DFT results

MACE-MPA-0 (machine-learned potential) gives CaGa2Al2 (Imm2, no. 44) a formation enthalpy of -0.30 eV per atom.
GFN1-xTB (tight binding) predicts that WMo3S8 (Imm2) (+1.6% biaxial strain in the (010) plane, other dimensions held) (remark: doubtful: it relaxed to a cell whose proportions differ from the given one's by over 8%) has a me* of 0.79 m₀.
r2SCAN meta-GGA predicts that AuMn (Pm-3m, no. 221) has a D(E) averaged from about 0.4 eV below to about 0.4 eV above EF of 0.424 states/eV per atom, a maximum phonon frequency at Γ (simulation cell) of 178.3 cm-1 and a maximum spin magnetic moment on a single atom of 4.220 Bohr magnetons. Experiment gives AuMn (phase not stated) an ordered moment of 4.6 μB (for Mn, neutron diffraction).
DFT (PBEsol) gives GaAl2B3N6 (Cm, no. 8) (uniaxial strain ε = -1.5% along [100]) a calculated minimum direct energy gap of 4.236 eV.
r2SCAN meta-GGA predicts that SrGa2 (strontium digallide) (P6/mmm, no. 191) (uniaxial strain ε = +1.6% along [1-100]) has a lowest zone-centre optic mode frequency (negative when imaginary) of 81.90 cm-1.
r2SCAN meta-GGA predicts that Hg4CoO5 (C2/m) has a magnetization M of 0.30 μB per atom.
HSE06 hybrid DFT predicts that In2Os2O7 (Fd-3m, no. 227) has a maximum spin magnetic moment on a single atom of 1.684 Bohr magnetons.
MACE-MPA-0 (machine-learned potential) predicts that Zr4ZnPbC2 (P-6m2, no. 187) has an average volume per atom of 17.8 Å3/atom.
DFT (PBE) gives VNbO4 (Cmmm) (+0.5% biaxial strain in the (100) plane) a magnetization M of 0.32 μB per atom.
PET-OMat-S+D3(BJ) (machine-learned potential) predicts that an ultrathin sheet of ordered Bi2Se1.5Te1.5 (remark: without LO-TO splitting) has an ω_max(Γ) of 172 cm-1.
DFT (PBE) gives LaBiTi2O6 (P3m1, no. 156) (pressurized to 2.5 GPa) a mass per unit volume of 6.552 g/cm³, a mean distance to the closest neighbouring atom of 2.097 angstrom and a mean distance d_avg of the 4 nearest atoms from the Ti site of 1.961 angstrom.
r2SCAN meta-GGA predicts that TaGe (F-43m, no. 216) has an average volume per atom of 24.7 Å3/atom.
MACE-MPA-0 (machine-learned potential) predicts that RbNbO3 (rubidium niobate) (Pm-3m, no. 221) (keeping the KNbO3 lattice) has a bulk modulus B of 187 GPa.
r²SCANh predicts that Sc3InGa2N6 (P3m1) (-3.6% biaxial strain in the (0001) plane) has a calculated minimum direct energy gap of 2.365 eV.
DFT (PBEsol) predicts that TaNb4VN6 (P4/mmm, no. 123) (pressurized to 5 GPa) has an average volume per atom of 10.1 Å3/atom.
DFT (PBE) gives ordered Hf0.6Zr0.4N (C2/m, no. 12) (uniaxial strain ε = -1.6% along [001]) a lattice constant a of 10.09 angstrom, a b of 4.570 angstrom, a unit-cell parameter c of 7.087 angstrom, a mass per unit volume of 11.14 g/cm³, a mean distance to the closest neighbouring atom of 2.242 angstrom and a d_min(Hf–first shell) of 2.223 angstrom.